AlIn2As3 (#119), (100)-oriented surface, 8.4-Å-thick slab by optB88-vdW => electron affinity 3.95 eV
BN, sheet by DFT (LDA) => electron affinity 1.53 eV
Al2B3N5 (C2), (100) surface, 9.4 Å film by DFT-PBE => electron affinity 2.14 eV
Pb4SnSe5 (R-3m), (11-20) surface, 4.4 Å film by DFT (LDA) => electron affinity 3.71 eV
thallium antimony ditelluride (TlSbTe2) (#166), (11-20)-oriented surface, 4.5-Å-thick slab by DFT-PBE => electron affinity 3.49 eV
Sb2SeTe2 (R3m), sheet, 1 layer by PBE+D3(BJ) (remark: doubtful) => electron affinity 4.03 eV
ordered PbS0.2Se0.4Te0.4 (#160), (11-20)-oriented surface, 4.4-Å-thick slab by PBE0 => electron affinity 2.80 eV
Sn3SSe5, free-standing 2D crystal by HSE06@PBE (remark: doubtful) => electron affinity 4.80 eV
P-aurous bromide, free-standing 2D crystal, layer count 1 by HSE06@PBE => electron affinity 2.89 eV
Sc3BiSeTe5 (#8), free-standing 2D crystal, layer count 1 by DFT (LDA) (remark: doubtful) => electron affinity 4.48 eV
InGaO3 (R-3), (0001) surface, 4.8 Å film by WC => electron affinity 4.05 eV
WMoTe4 (C2/m), sheet, 2 layers by HSE06@PBE => electron affinity 3.42 eV
zincblende indium monoantimonide, (110)-oriented surface, 6.9-Å-thick slab by HSE03 => electron affinity 4.26 eV [measured: electron affinity 4.59 eV (single crystal, (110) face, photoelectric threshold minus gap)]
In2SeS (R3m), sheet, 1 layer by PBE0@PBE (remark: doubtful) => electron affinity 3.95 eV
BiAuSr (#194), (11-20)-oriented surface, 9.8-Å-thick slab by PW91 => electron affinity 3.54 eV
6H-zinc(II) sulfide (#186), (10-10)-oriented surface, 7.7-Å-thick slab by DFT (r2SCAN) => electron affinity 3.89 eV [measured: ZnS (phase not stated): electron affinity 3.82 eV (300 K)]
MgCdSe2 (I-42d), (110) surface, 10.6 Å film by DFT-PBEsol => electron affinity 4.07 eV
wurtzite aluminium nitride, (11-20)-oriented surface, 9.4-Å-thick slab by DFT-PBE => electron affinity 2.90 eV [measured: AlN (P63mc): electron affinity 1.9 eV]
CsCdBr3 (P63/mmc), (10-10) surface, 13.2 Å film by RPBE => electron affinity 2.48 eV
wurtzite cadmium(II) telluride, (11-20)-oriented surface, 9.2-Å-thick slab by hybrid DFT (HSE06) => electron affinity 3.41 eV [measured: CdTe (F-43m): electron affinity 4.28 eV (p-type)]
HfSSe (#156), free-standing 2D crystal, N = 2 layers by HSE06@PBE (remark: doubtful) => electron affinity 4.67 eV
β-trisilicon tetranitride, (0001)-oriented surface, 5.8-Å-thick slab by HSE06@PBE => electron affinity 3.35 eV [measured: Si3N4 (amorphous): electron affinity 2.1 eV]
ordered In0.8Al0.2As (#8), (010)-oriented surface, 8.6-Å-thick slab by DFT (r2SCAN) => electron affinity 3.98 eV
ordered W0.5Mo0.5Se2 (#6), free-standing 2D crystal, N = 2 layers by DFT (LDA) (remark: doubtful) => electron affinity 4.16 eV
NbTaO5 (#11), (010)-oriented surface, 3.8-Å-thick slab by DFT-PBE => electron affinity 4.08 eV
Ge4SSeTe2 (P21/m), sheet, 1 layer by rev-vdW-DF2 => electron affinity 3.87 eV
NaC (I41/acd), (110) surface, 4.8 Å film by LAK => electron affinity 0.80 eV
orthorhombic CuSrO2, (001)-oriented surface, 8.0-Å-thick slab by LDA+U => electron affinity 3.88 eV
calcium magnesium silicide (CaMgSi) (#62), (001)-oriented surface, 8.2-Å-thick slab by DFT (LDA) => electron affinity 2.68 eV
TiGeO4 (#65), (010)-oriented surface, 6.5-Å-thick slab by DFT-PBE => electron affinity 6.04 eV
PtHfSe4 (#12), free-standing 2D crystal, N = 2 layers by PBE+D3(BJ) => electron affinity 4.75 eV
ordered In0.5Ga0.5P (#156), (11-20)-oriented surface, 4.0-Å-thick slab by DFT-PBEsol => electron affinity 3.84 eV